Simulation summary

According to r²SCAN, Zr3Pt12Ga (space group P4/mmm) has a nearest-neighbour bond length d(Pt–Ga) of 2.78 angstrom, a smallest platinum–platinum separation d_min of 2.78 angstrom and a nearest-neighbour bond length d(Zr–Pt) of 2.80 angstrom. According to r²SCAN, Ni3Sn5Sb (space group P2/m) has a nearest-neighbour bond length d(Ni–Sb) of 2.52 angstrom and a nearest-neighbour bond length d(Ni–Sn) of 2.55 angstrom. According to r²SCAN+rVV10, Sr2Eu2SbAsO (space group I4mm) has a nearest-neighbour bond length d(Eu–O) of 2.41 angstrom, a nearest-neighbour bond length d(Sr–O) of 2.54 angstrom, a nearest-neighbour bond length d(Sr–As) of 3.17 angstrom and a nearest-neighbour bond length d(Sr–Sb) of 3.34 angstrom. At the r²SCAN level, LaAg2Sn2 (space group C2/m) shows a nearest-neighbour bond length d(Ag–Sn) of 2.79 angstrom, a smallest tin–tin separation d_min of 2.79 angstrom and a nearest-neighbour bond length d(La–Sn) of 3.26 angstrom.